DFT results

Crystal; Space group; Method; Remark; Electronic density of states near the Fermi level (within about 0.4 eV) [states/eV per atom]
Hf4NiPd7Zn4; P-43m; PBEsol; -; 0.565
orthorhombic SrSe₂; Pnma, No. 62; PBEsol; doubtful: the k-mesh, or the interpolation on it, may be too coarse; 0.049